Simulation summary

According to HSE, interstitial oxygen close to the interface of o-HfO2(100) with amorphous SiO2 (0.5 Å into amorphous SiO2 from interface 1, bonded to 1 Hf + 1 O at charge +1 and to 1 Hf + 1 Si at charge -2) (remark: one site in one model) has a total spin magnetization in charge state -1 of 1 μB, a shortest bond length of the O atom, to Si, charge state -1 of 1.776 angstrom, a partial charge of the oxygen atom from intrinsic atomic orbitals, charge state -1 of -0.51 e and a maximum Hirshfeld spin moment on a single atom (O), charge state -1 of 0.79 μB. According to r2SCAN ΔSCF on r2SCAN+rVV10 geometries, a C atom (in C2H6N; bonded to 3 H and N; one of 2 alike) of the adsorbed product of the step Hf(NMe2)4 → Hf(NMe2)3* + NMe2* on pristine InAs (110) facet (surface concentration Γ = 0.64 nm⁻²) (remark: not checked against measurements; the product may have lower forms) has a carbon 1s core-electron binding-energy shift relative to C bonded to 3 H and N in gaseous Hf(NMe2)4, averaged over 8 such atoms of -1.52 eV, an initial-state C 1s chemical shift relative to C bonded to 3 H and N in gaseous Hf(NMe2)4, averaged over 8 such sites of 0.13 eV and a screening (final-state) component of the C 1s XPS shift relative to the 8-atom average for C bonded to 3 H and N in free Hf[N(CH3)2]4 molecules of -1.65 eV. According to DD-PBE0 on HSE06 geometries, Mg incorporated on the Zn sublattice complexed with Cu incorporated on the Zn sublattice (Mg_Zn–Cu_Zn) in zincite (ZnO) (charge 0, spin 1/2, about C1 symmetry, nucleus: Zn with 4 O at 1.96 to 1.99 Å, 3.17 Å from the atom with the most spin) (remark: the isotropic part lacks core polarization) has an a_iso(⁶⁷Zn) of -2.01 MHz and an axial hyperfine parameter b(⁶⁷Zn) (where A∥ = a + 2b) of -0.21 MHz. At the r²SCAN level, a Zn atom (bonded to 4 O; 3.55 Å from the defect) at an O vacancy (charge +2; the missing O was bonded to 2 Ga and 2 Zn; nearest metals Ga at 1.9 Å, Zn at 2.4 Å, Ga at 2.4 Å, Zn at 2.5 Å and Zn at 3.6 Å) in In-Ga-Zn oxide (amorphous, 2:1:3 metal atomic ratio) (remark: not checked against measurements; a learned potential made the glass; includes a lasting rearrangement of the glass; without the cell's charged background, about 0.2 eV higher per unit of positive charge; with the core hole its sign may differ) shows a Zn 1s XPS binding energy shift (initial-state approximation) referenced to the mean of all Zn sites in the defect-free film of -0.41 eV and a Zn 1s binding energy shift in the initial-state approximation, relative to the same atom without the defect of -0.04 eV. At the level of a mean-field microkinetic model on optB88-vdW//rev-vdW-DF2 (worse than guessing on published processes), a thermal (non-plasma) ALD process for TiSi2 on Si-terminated C49-TiSi2(021), in the axis setting a < c < b, with sequential Ti(C6H6)2, SiHCl3 and H2 exposures (doses: 10 Pa for 2 s then 100 Pa for 10 s then 100 Pa for 10 s, with 5 s purges) (remark: this model missed its lab check; growth from the precursor alone may be false; the model has no sink for the precursor's carbon, so any that stays limits growth; some by-products' volatility is assumed; no growth of TiSi2, with solid SiC favoured; that may be false, as this functional puts deposition too far uphill; the lack of growth may be false, as a ligand can't leave in the model) shows a net GPC (Si, 100 °C) of 0.00 atoms/nm², a net GPC (Ti, 100 °C) of 0.00 atoms/nm², a net GPC (Si, 300 °C) of -0.20 atoms/nm² and a net GPC (Ti, 300 °C) of -0.098 atoms/nm². According to RPBE on rescaled r2SCAN geometries, a free-standing 0.76 nm diameter [100] nanowire of ScAl [Pm-3m] (8 atoms per repeat, as Al4Sc4) has a largest atomic moment, m_max of 0.15 μB, a minimum local magnetic moment (negative if antiparallel to the largest) of 0.00 μB and a Σμ_i over all atoms in the 8-atom cell of 0.43 μB. At the r2SCAN ΔSCF on r2SCAN+rVV10 geometries level, an N atom (in C6H18N3Sn; bonded to 2 C and Sn; one of 3 alike) of the adsorbed product of the step Si-H* + Sn(NMe2)4 → Si-Sn(NMe2)3* + HNMe2 on Si0.5Ge0.5(100)-(2×1), with one H on each dimer atom (coverage 0.82 per nm²) (remark: its lab check passed, but had no case like this; one random arrangement of the alloy; the product may have lower forms) shows a BE(N 1s) relative to E_vac of the surface prior to adsorption (single-line experimental calibration) of 402.02 eV. At the ωB97M-V//ωB97X-D3(BJ) level, the ligand-exchange pathway from HfH(CH3O)3 + SiH4 to HfH2(CH3O)2 + SiH3OCH3 in the gas phase (remark: not checked against measurements) shows a ΔH_rxn at 298 K of 97.7 kJ/mol, a ΔGr at 1 bar and 100 °C of 83.1 kJ/mol, a ΔGr at 1 bar and 200 °C of 78.2 kJ/mol, a ΔGr at 1 bar and 300 °C of 73.0 kJ/mol and a ΔGr at 1 bar and 400 °C of 67.6 kJ/mol. According to DD-r2SCAN, Mg incorporated on the In sublattice complexed with Hf incorporated on the In sublattice (Mg_In–Hf_In) in cubic In2O3 (ground-state configuration in each charge state) (remark: the supercell may bias an open shell's anisotropy; not checked against measurements) has a lowest principal value of the defect elastic dipole, q = +1, Fermi energy at the valence-band maximum (expansion positive) of -5.9 eV, an elastic dipole P_mid (intermediate eigenvalue, positive for outward expansion of the crystal), charge +1, EF = VBM of -5.2 eV and a largest principal elastic dipole component, q = +1, Fermi level referenced to and set at the VBM (positive sign for lattice dilation) of -2.4 eV. At the binary-encounter-Bethe (BEB) theory on G0W0 levels//ωB97X-D3(BJ) level, gaseous SnMe2(OH) (name: hydroxodimethyltin) (remark: not checked against measurements) shows a total electron impact ionisation cross-section at 8 eV of 0.0217 Å², a total electron impact ionisation cross-section at 10 eV of 0.315 Å², a total electron impact ionisation cross-section at 12 eV of 0.910 Å², a total electron impact ionisation cross-section at 15 eV of 2.27 Å², a total electron impact ionisation cross-section at 20 eV of 5.29 Å² and a total electron impact ionisation cross-section at 30 eV of 9.31 Å². At the LC-ωPBE-D3(BJ)/SMD//B3LYP-D4 with no outer waters level, the formation of [Ga(C2H3O2)3(H2O)3] from [Ga(C2H3O2)2(H2O)4]⁺ and C2H3O2⁻ in aqueous solution with loss of H2O (ligand, in any protonation state: acetate) (remark: the same calculation in ωB97M-V/SMD missed its lab check; the method's mean absolute error on like measurements is 10.4 log units) shows a decadic logarithm of the complexation constant at 25 °C of 9.4. According to r2SCAN+rVV10 on rev-vdW-DF2 geometries, an ordered monolayer of the alkyne C14H26 (R-C≡CH → RCC* + ½ H2, R = dodecyl) on bare Pt(111) (5 molecules per nm², 1 per cell) (remark: not checked against measurements) has a ΔE_rxn per molecule (vs uncoated surface + gas, negative if favourable) of -2.46 eV and a work function of the surface without the monolayer of 5.84 eV. According to HSE06 (partly with r2SCAN force constants) + T-matrix and Boltzmann transport, oxygen vacancies in rhombohedral ZnInGaO4 [R3m, #160] (1×10^20 uncharged defects per cm³ at oxygen positions with 1 Ga and 3 In in the first shell, ordered lattice) (remark: the same calculation in r2SCAN missed its lab check; the real, disordered material conducts heat much less well; a lower structure may have been missed; this charge state may not be the stable one) has a mode-averaged phonon-defect scattering rate at ν = 0.5 THz of 0.078 ns⁻¹, a mode-averaged phonon-defect scattering rate at ν = 1 THz of 1.4 ns⁻¹ and a mode-averaged phonon-defect scattering rate at ν = 1.5 THz of 10 ns⁻¹. According to r2SCAN+rVV10, a single Al adatom on W(110) under 3% of biaxial compression (remark: not checked against measurements) has an adatom migration barrier for hopping in the most favourable direction of 0.574 eV. According to rev-vdW-DF2, the elementary step ZrI4(ads) + H(ads) → ZrI3(ads) + HI(ads) on D023-ZrAl3(110) (Al termination) (remark: this method missed its lab check; the saddle is only one stage's, and another may be higher; DFT didn't follow the whole path) has a transition-state energy relative to the separately adsorbed reactants of 2.19 eV. According to r²SCAN, Cu at the Σ3 (111)[1-10] symmetric tilt grain boundary in bcc Ta (substituting for Ta 2.5 Å from the boundary plane, one solute atom per 0.76 nm²) (remark: this method missed its lab check) has a solute segregation energy, referenced to a substitutional site in bulk Ta (negative values favour segregation) of -0.80 eV. According to rev-vdW-DF2//r2SCAN+rVV10, the removal of one surface atom as IrF6(g) on initially bare Ir(100), after adsorbing 10.2 F per nm² (1.18 nm² cell) (remark: not checked against measurements; an upper bound) has an E_removal (easiest site found, any ligands from the surface) of 5.36 eV. At the PBEsol on HSE06 geometries level, Li on Al's site next to Ti on Al's site in wurtzite AlN [P63mc] (charge 0, spin 1/2, about Cs symmetry, nucleus: Li with 4 N at 1.94 to 2.34 Å, part of the defect, 2.34 Å from the atom with the most spin) shows an a_iso(⁷Li) of -2.99 MHz, a lithium-7 axial hyperfine parameter (A∥ − a_iso)/2 of 1.86 MHz, a ⁷Li quadrupolar coupling constant CQ of -0.30 MHz and a Voronoi atomic spin population ρ of 0.024 electrons. According to r2SCAN+rVV10, one selenium atom on free-standing monolayer hexagonal BN with a four-atom pore made by removing one B and its three neighbours (at the landing position) has a largest harmonic wavenumber from the guest-only partial Hessian (sheet frozen) of 260 cm^-1, a 2nd highest guest harmonic frequency in the rigid-sheet approximation of 250 cm^-1 and a harmonic frequency of the adsorbate's 3rd highest mode (substrate held fixed) of 106 cm^-1. According to PBEsol on r2SCAN geometries, vacancy-assisted W migration in cubic Ni3Si [Pm-3m, #221] (substitutional on the Ni site, paired with V_Ni) (remark: not checked against measurements) has a vacancy–solute binding energy, positive for attraction of 0.22 eV. According to transition-state theory on ωB97M-V//r2SCAN+rVV10, the etch step CF3I(g) → CF3 (on 1 O and 1 Zr) + I (on 2 Zr), with the surface's O-Zr formed (CF3I breaking its C-I bond) on bare monoclinic ZrO2(001) (1.07 nm² cell) (remark: not checked against measurements; the surface is metastable, as it has a lower form) has a base-10 logarithm of the forward rate per unoccupied site in s⁻¹, from the gas at 1 Torr, 25 °C of -22.0, a base-10 logarithm of the forward rate per unoccupied site in s⁻¹, from the gas at 1 Torr, 250 °C of -12.1, a base-10 logarithm of the forward rate per unoccupied site in s⁻¹, from the gas at 1 Torr, 600 °C of -6.7, a log10 of the first-order rate constant in s⁻¹ for reaction of the adsorbed reactant at 25 °C of -21.5, a log10 of the first-order rate constant in s⁻¹ for reaction of the adsorbed reactant at 250 °C of -6.9 and a log10 of the first-order rate constant in s⁻¹ for reaction of the adsorbed reactant at 600 °C of 0.8. At the rev-vdW-DF2 level, an ordered monolayer of the phosphonic acid C11H23O3P (R-PO(OH)2 → RPO3H* + H*, R = undec-10-enyl, H* on a surface anion) on bare anatase TiO2(101) (remark: this kind of calculation missed its lab check; at one density or more, protons moved, so the layer isn't quite the equation's product) shows a grafting density giving the lowest per-molecule energy (of 2.58, 3.45 and 5.17) of 2.58 molecules/nm². At the binary-encounter-Bethe (BEB) theory on G0W0 levels//ωB97X-D3(BJ) level, gaseous Si(NMe2)3 (name: tris(dimethylamido)silicon) (remark: not checked against measurements) shows a rate coefficient for ionization by electron impact (Maxwell–Boltzmann distribution, k_BT_e = 2 eV) of 1.5e-15 m³/s, a rate coefficient for ionization by electron impact (Maxwell–Boltzmann distribution, k_BT_e = 3 eV) of 8.8e-15 m³/s, a rate coefficient for ionization by electron impact (Maxwell–Boltzmann distribution, k_BT_e = 5 eV) of 4.7e-14 m³/s and a rate coefficient for ionization by electron impact (Maxwell–Boltzmann distribution, k_BT_e = 10 eV) of 2.2e-13 m³/s. According to HSE, a Ga vacancy near the interface of Al2O3 on As-terminated In0.5Ga0.5As(001) (5.4 Å into the In0.5Ga0.5As from interface 1, the upper As-terminated (001) face of In0.5Ga0.5As against Al2O3, at a site bonded to 4 As) (remark: one site in one model; this method missed its lab check) has an A_iso(75As) of the atom with the highest spin population, q = -2 of 324.3 MHz.